Calculated properties

When the (0 1 0) facet of ordered In0.6Ga0.2Al0.2P (Imm2) (4.0 Å slab) is calculated with rev-vdW-DF2, the valence band maximum below the vacuum level is 5.6 eV. When the (0 0 1) facet of RbF (Fm-3m) (10.9 Å slab) is calculated with DFT-LDA, the valence band maximum below the vacuum level is 6.1 eV. We ran DFT (PBEsol) on the (1 0 0) facet of ScNbO4 (Pmn2_1) (6.8 Å slab) and found that its valence band maximum below the vacuum level is 6.1 eV. We ran DFT-LDA on a sheet of alpha-SnO (P4/nmm) (3 layers) and found that its valence band maximum below the vacuum level is 4.6 eV. Experiment gives SnO (P4/nmm) an ionisation energy of 4.65 eV (film, p-type, measured in air, photoelectron spectroscopy in air). We ran DFT-LDA on the (110) surface of diamond cubic Si (Fd-3m) (7.7 Å film, hydrogen-capped) and found that its valence band maximum below the vacuum level is 4.9 eV. When the (1 0 0) facet of InAl2P3 (Imm2) (8.0 Å slab) is calculated with HSE06@PBE, the valence band maximum below the vacuum level is 6.1 eV. We ran PBE+D3(BJ) on a sheet of ScAsSe2Te (R3m) (1-layer-thick film) (remark: doubtful) and found that its valence band maximum below the vacuum level is 6.3 eV. We ran DFT (PBEsol) on the (11-20) surface of CaMgTe2 (P3m1) (4.7 Å film) and found that its valence band maximum below the vacuum level is 5.5 eV.